First-principles data

SnAu, (110) film, about 15 Å thick, with In for the outermost Sn by DFT-LDA => density of states within about 0.2 eV of the Fermi level 0.393 states/eV per atom
TiVGe in P4/nmm, (001) surface, 14.0 Å film by r²SCAN+rVV10 => density of states within about 0.2 eV of the Fermi level 0.726 states/eV per atom, spin polarisation near the Fermi level 34.57 %, largest spin moment on one atom 0.853 μB